Computed values

We ran r²SCAN on VMo3 intermetallic (Fm-3m) and found that its bulk modulus is 258 GPa.

We ran r2SCAN+rVV10 on Zn5SeS4 (P3m1) and found that its bulk modulus is 78 GPa.

When Ba2InGaO5 (Imma) is calculated with r²SCAN, the bulk modulus is 111 GPa.

We ran r²SCAN on Fe4Al3 intermetallic (I4/mmm) and found that its bulk modulus is 142 GPa.

When the sodium strontium aluminum phosphide NaSr2AlP3 (C2/m) is calculated with r²SCAN, the bulk modulus is 50 GPa.

When Th3Co2Tl2 intermetallic (Cmmm) is calculated with r²SCAN, the bulk modulus is 89 GPa.

When the magnesium gallium selenide Mg2Ga2Se5 (P-3m1) is calculated with r2SCAN+rVV10, the bulk modulus is 40 GPa.

We ran r²SCAN on NaLiCdO2 (P3m1) and found that its bulk modulus is 71 GPa.

When MnRh3 intermetallic (Pm-3m) is calculated with r²SCAN, the bulk modulus is 219 GPa.

We ran r²SCAN on the titanium vanadium carbide Ti2V3C4 (C2/m) and found that its bulk modulus is 230 GPa.

When the copper magnesium gallium sulfide CuMg2GaS4 (I-42m) is calculated with r²SCAN, the bulk modulus is 70 GPa.

When Sr2TeCl2 (P-3m1) is calculated with r²SCAN, the bulk modulus is 36 GPa.

When Ag2ZnSiTe4 (I-4) is calculated with r2SCAN+rVV10, the bulk modulus is 50 GPa.

We ran r²SCAN on Ni3Cu13 intermetallic (Amm2) and found that its bulk modulus is 174 GPa.

We ran r²SCAN on the tantalum vanadium silicide TaVSi (Fmmm) (spin-unpolarized) and found that its bulk modulus is 209 GPa.

We ran r²SCAN on the manganese iridium oxide MnIrO4 (I41md) and found that its bulk modulus is 270 GPa.